{"formula": "Ba2CuZn", "sg": "Amm2", "xc": "r2SCAN", "density [g/cm³]": 4.55, "energy above competing phases [meV/atom]": 55, "cohesive energy [eV/atom]": 2.43, "states at Fermi level [per eV per atom]": 0.81}
{"formula": "PbGeS2", "sg": "Pmn21", "xc": "r2SCAN+rVV10", "density [g/cm³]": 6.08, "energy above competing phases [meV/atom]": 70, "cohesive energy [eV/atom]": 3.77}